Computed values

[MACE-MPA-0 (machine-learned potential)] monoclinic Ta2WMo6 [No. 12]: formation energy from the elements = -0.10 eV/atom
[DFT-HSE06] orthorhombic lead(II) oxide: computed band-gap energy = 2.95 eV; vs measured: band gap = 2.8 eV (massicot)
[PBEsol+D3(BJ)] monoclinic ordered KAlS1.5Te0.5 [No. 5]: me* = 0.30 m0
[DFT-HSE06] Ti2Si2O7 [C2/m], +2.25% uniaxial strain along [010]: largest on-site spin moment = 0.904 μB